DFT results

[r2SCAN] (11-20)-oriented GeNTi2 surface (#166), 7.5 Å slab: near-Fermi-level density of states (DOS, window half-width ≈ 0.2 eV) = 0.634 states/eV per atom
[optPBE-vdW] Ca3Cu2O5 (#71): near-Fermi-level density of states (DOS, window half-width ≈ 0.2 eV) = 0.233 states/eV per atom
[r2SCAN] (110)-oriented AuNiPd2 surface (#123), 3.9 Å slab (remark: doubtful: the run may have ended in a false, metastable or unconverged electronic or spin state): near-Fermi-level density of states (DOS, window half-width ≈ 0.2 eV) = 0.975 states/eV per atom, near-E_F spin polarization = -65.66 %, largest on-site spin moment = 1.178 μ_B
[LDA] (110)-oriented Ba3O surface (#67), 12.0 Å slab: near-Fermi-level density of states (DOS, window half-width ≈ 0.2 eV) = 1.201 states/eV per atom